Simulation summary

Formula  Symmetry  Case  Method  Result
In2Se5  I4/m  -  r²SCAN  density 5.27 g/cm3; energy above the lowest-energy combination of other phases 51 meV atom⁻¹; atomization energy per atom 2.93 eV atom⁻¹
YIrGe2  Immm  -  r²SCAN  volume per atom 18.9 Å³/atom
β-lithium gallate  -  -  r²SCAN+rVV10  net spin moment 0.00 μB/atom
BaP2TeO8  C2/m  -  r²SCAN  volume per atom 15.0 Å³/atom
CsSrBiO3  P3  -  DD-r²SCANH with spin-orbit coupling  offset of the lowest direct gap above the band gap computed with DD-r²SCANH 0.15 eV
LiPt2Pb3  R3m  -  r²SCAN  computed band gap 0.00 eV
CaMgTl2  Fm-3m  -  PBEsol, quasi-harmonic to first order  average linear thermal expansion coefficient at room temperature (PBEsol) 24.1 ppm/K; average Grüneisen parameter at room temperature (PBEsol) 1.75; thermal pressure coefficient αK_T at room temperature (PBEsol) 2.79 MPa/K
B3AsSe6  R-3  -  r²SCAN  computed Kane parameter Ep for the transition across the lowest direct bandgap 0.00 eV
Cs2AgCeCl6  Fm-3m  -  r²SCAN+rVV10  formation enthalpy -2.20 eV atom⁻¹
MoAl5  R-3c  -  r²SCAN, from the Fermi surface  average plasma frequency 3.92 eV
TlPaO4  I41/a  -  r²SCAN  optical dielectric constant 6.14; lowest optic-mode frequency ω_opt,min 37 cm⁻¹; highest optical phonon frequency for q → 0 including the nonanalytic term 627 cm⁻¹
CuAlBr4  P-42c  -  r²SCAN  optical dielectric constant 3.35; lowest optic-mode frequency ω_opt,min 44 cm⁻¹; highest optical phonon frequency for q → 0 including the nonanalytic term 410 cm⁻¹; partial-Hessian vibrational wavenumber of Cu (other atoms frozen) 106 cm⁻¹
CsGaSBr2  Pna21  -  GGA-PBEsol  density 3.81 g/cm3
NaAlSnSe4  I-4  non-spin-polarized  r²SCAN+rVV10  volume per atom 29.5 Å³/atom
tungsten oxytetrabromide  I4  -  HSE  computed band gap 1.88 eV
SbI2Cl  Immm  gap: HSE06, wavelength: 589, thickness: 500  r²SCAN  computed Kane parameter Ep for the transition across the lowest direct bandgap 2.11 eV